Computed values

VW in Pm-3m; GGA-PBEsol; longitudinal acoustic velocity (polycrystalline average): 5.130 km s⁻¹; transverse acoustic velocity v_T in polycrystalline form: 2.291 km s⁻¹; Debye characteristic temperature from elastic data: 317.9 K
Ta2Au3 in I4/mmm; r²SCAN; unit-cell edge length a: 2.910 Å; c-axis lattice parameter: 20.55 Å; density ρ: 18.18 g/cm^3; average nearest-neighbour interatomic distance: 2.873 Å; minimum first-shell distance around Au: 2.864 Å; maximum distance from Au to its first-shell neighbors: 3.000 Å
α-TeO2, under uniaxial strain of -2% in the [001] direction; HSE; unit-cell edge length a: 4.880 Å; c-axis lattice parameter: 7.532 Å; density ρ: 5.910 g/cm^3; maximum distance from O to its first-shell neighbors: 2.117 Å [measured: unstrained TeO2 (paratellurite, P41212): density 6 g/cm³ (293 K); unstrained TeO2 (paratellurite, tetragonal, P41212): a = 4.81, c = 7.613 Å]
FePd5 in P4/mmm; r²SCAN; magnetic moment: 0.8 Bohr magnetons per atom
TiRhCoPb in F-43m; LDA (remark: not the ground state); magnetic moment: 0.4 Bohr magnetons per atom
Ag3Ge in P63/mmc; r²SCAN; formation enthalpy: 0.1 eV/atom
Mn4GaTl in Cmmm; SevenNet-l3i5 (machine-learned potential) (remark: doubtful: it relaxed to a cell whose proportions differ from the given one's by over 8%); average volume per atom: 14 Å^3/atom
Ti2Ta2Se7Te in Pm; LDA; density of states N(E) averaged over approximately E_F ± 0.4 eV: 0.476 states/eV per atom